{"formula": "ordinary Al–O bond near the interface between the Al2O3 film and the As-terminated In0.5Ga0.5As(001) surface", "case": "1.0 Å into the amorphous Al2O3 from interface 1, the upper As-terminated (001) face of In0.5Ga0.5As against Al2O3, total charge 0, reaction: Al-O + HCl → Al-Cl + H-O", "xc": "HISS", "remark": "one path at one site in one model; the bonds that change differ from those named; an end point may not be fully relaxed; the path dips below its start; not checked against measurements", "energy change from the isolated neutral site and gaseous HCl to the initial state [eV]": 0.69}